| Formula | Space group | Case | Functional | Remark | Result |
|---|---|---|---|---|---|
| gas-phase reaction PbEt3 → PbEt2 + Et | - | - | PBE0-D3(BJ) | - | Pb-C internuclear distance to the outgoing ligand in the undissociated reactant 2.283 Å; total Wiberg-Mayer bond order to the leaving ligand 0.85; relaxed force constant of the breaking bond 141 N/m; QTAIM charge of the leaving ligand in the reactant -0.27 e; electronic dissociation energy with fragments kept at their geometries in the reactant 150 kJ mol⁻¹ |
| otherwise hydrogen-terminated 4H-SiC(000-1) surface with steps one bilayer high | - | reaction SiCl3CH3(g) → SiCl2CH3* + Cl* (dissociative adsorption) at two neighbouring atoms of a step's edge (bare Si and bare Si), 2.62 nm² cell | HSE06-D3(BJ)//r2SCAN+rVV10 | r2SCAN+rVV10 missed its lab check on barriers; a barrierless path may exist; a higher saddle may lie on the way; a spin crossing wasn't calculated; a structure isn't fully relaxed; its electronic state is in doubt | ΔE<sub>TS</sub> with reactants at infinite separation as reference -0.25 eV |
| α-cristobalite SiO2(101) with 4.9 single silanols per nm² | - | Hf atom (in Cl2HHfO; bonded to O and 2 Cl, and to 2 O of the surface) of the adsorbed product of the step O-HfCl3* + H2O → O-HfCl2(OH)* + HCl (earlier: HfCl4 binds at O-H and loses Cl as HCl), coverage 0.61 per nm² | PBEsol ΔSCF on r2SCAN+rVV10 geometries | its lab check passed, but had no case like this; its calibration, in a metal, may not carry over; the product may have lower forms; less sure for a transition metal in a compound | E<sub>B</sub>(Hf 4f7/2) (adsorbate-free surface E<sub>vac</sub> = 0, calibrated to one experimental line) 22.91 eV |
| diamond cubic Si | Fd-3m, cubic | nitrogen at an interstitial site (N<sub>i</sub>), net spin 1 μB at charge 0 and 0 μB at charge -1, in a metastable form at charge 0 | HSE06 | such barriers missed their lab check, and real ones can be far lower | Marcus activation energy for electron capture by the defect in charge state 0 0.74 eV |
| gaseous CrO | - | name: chromium monoxide | ωB97M-V//ωB97X-D3(BJ) | - | Cr 4s component of the MO emptied upon vertical ionization 61 %; Cr 3d component of the MO emptied upon vertical ionization 20 %; O 2p component of the MO emptied upon vertical ionization 10 %; fraction of the orbital vacated by vertical ionization not spanned by the occupied free-atom shells 8 %; root-mean-square orbital radius r<sub>rms</sub> of the electron removed by vertical ionization 1.7 Å |
| Pca2₁ Hf<sub>0.5</sub>Zr<sub>0.5</sub>O<sub>2</sub> with 9.38% Ba on cation sites, compensated by vacancies on 4.69% of O sites | - | stress-free, one quasi-random Zr15Hf14Ba3O61 cell | LDA | not checked against measurements; a more distorted form of the stress-free polar phase is lower | B<sub>H</sub> 188 GPa; Hill shear modulus, G<sub>H</sub> 73 GPa |
| hydroxylated m-ZrO<sub>2</sub>(-111) with 4.5 bridging OH/nm² | - | reaction O-H* + Ru(EtCp)2 → O-Ru(EtCp)* + EtCpH (Ru(EtCp)2 = bis(ethylcyclopentadienyl)ruthenium) at a full inhibitor layer of butanethiol (bound by BuSH + OH* → C4H9S* + H2O; 3.0 per nm²), less one molecule per cell,, 1.33 nm² cell, gas at 10 Pa | transition-state theory on r2SCAN+rVV10 | not checked against measurements; from a constrained structure, not a true saddle; other bonds change too; with estimated vibrations | log10 of the back-reaction rate constant in s⁻¹ at 250 °C 11.8 |
| homogeneous gas reaction in which Co(CO)<sub>3</sub> oxidatively adds H<sub>2</sub>O to afford CoH(OH)(CO)<sub>3</sub> | - | - | PW6B95-D3(BJ)//ωB97X-D3(BJ) | the same calculation in ωB97M-V missed its lab check on activation energies | activation enthalpy ΔH‡ at 298 K for the doublet pathway from isolated reactants 106.3 kJ mol⁻¹ |
| Si<sub>44</sub>N<sub>62</sub>H<sub>26</sub> model of a-SiN:H with 20% hydrogen content | - | reaction Si-N + H2O → Si-OH + H-N of one molecule with one Si-N bond, at the bond with the lowest transition state found | r2SCAN+rVV10 | barely checked against measurements; the glass is a bond-switching model; probably about 0.2 eV too low, to judge by coupled cluster on molecules | barrier to reaction from the molecule's energetically most favourable state beside the bond 0.65 eV |
| Al<sub>2</sub>O<sub>3</sub>/Al<sub>0.25</sub>Ga<sub>0.75</sub>N(0001) | - | O atom (bonded to 3 Al at 1.71 to 1.87 Å; 2.7 Å from the defect's centre; 5.2 Å into the amorphous Al2O3 from the interface at the Ga face (0001) of Al0.25Ga0.75N) at an O vacancy (charge +1; spin moment 1 μB; 3.2 Å into the amorphous Al2O3 from the interface at the N face (000-1) of Al0.25Ga0.75N) in a stack | r2SCAN ΔSCF on HSE06 geometries | atoms' shifts narrowly missed their lab check; one small model of the interface; the glass has partly ordered; the mean of any spin-split line | ΔBE (O 1s, same atom, with defect minus without) 0.69 eV |
| gaseous CuCl(OH) | - | name: chloro(hydroxo)copper | ωB97M-V//ωB97X-D3(BJ) | - | anion relaxation energy (E<sub>relaxed</sub> − E<sub>neutral</sub> geometry) -0.09 eV |
| TaN | P-6m2, hexagonal | bound O–vacancy pair, with the vacancy on the Ta site,, O next to 2 Ta and 4 N | PBEsol on rescaled r2SCAN geometries | not checked against measurements | binding energy E<sub>b</sub> between the vacancy and the O interstitial (zero-point vibrations omitted, positive if binding is favourable) 1.22 eV; vacancy trap binding energy for the oxygen interstitial (attraction positive, r2SCAN ZPVE included) 1.25 eV |